Calculated properties

| crystal | symmetry | system | method | remark | result |
|---|---|---|---|---|---|
| Li4Au2GaPb | R3m | - | GGA-PBEsol | doubtful: it includes the strain energy of another functional's geometry | formation enthalpy -0.44 eV/atom |
| zircon-type ScAsO$_4$ | - | - | DFT-LDA | - | theoretical bandgap 3.86 eV |
| LaB$_{12}$Sn | P4/mmm | - | GGA-PBEsol | - | N(E) within ~0.4 eV of E$_F$ 0.095 states/eV per atom |
| ZnAl2O4 spinel | Fd-3m | - | GGA-PBEsol | doubtful | m$_h$* (harmonic average over directions) 0.872 m_e |
| sodium manganese hafnium fluoride NaMnHfF$_7$ | Cmcm | - | PBE+U | - | magnetic moment per atom 0.50 Bohr magnetons per atom |
| Co3CuTe4 | P2/m | - | DFT-LDA | - | N(E) within ~0.2 eV of E$_F$ 0.844 states/eV per atom; largest local spin magnetic moment μ$_{spin}$ 0.000 Bohr magnetons |
| ordered ZnS$_{0.6}$Se$_{0.4}$ | Cm | +3% axial strain in the [001] direction | PET-MAD-S 1.6 (machine-learned potential) | - | average volume per atom 21.1 Å³ per atom |
| HfGe2Si3N8 | Pm | -0.8% biaxial strain in the (100) plane | MACE-MPA-0 (machine-learned potential) | - | strain-induced change in total energy 1.451 meV/atom; average in-plane stress (σ$_{xx}$ + σ$_{yy}$)/2 (tensile > 0) -2.424 GPa |